Calculations on CaCu$_2$Ge (calcium copper germanide) (P6$_3$/mmc) with r2SCAN yield an unscreened plasma energy of the conduction electrons of 5.20 eV, an unscreened plasma energy (minimum over polarisation directions) of 3.28 eV, a lowest plasmon energy ħω_pl of 12.90 eV, a plasmonic quality factor −ε$_1$/ε$_2$ at 633 nm of 0.47, a solar absorptance of an opaque sample of 43 % and a visible transmittance T$_{vis}$ at a film thickness of 10 nm of 41 %.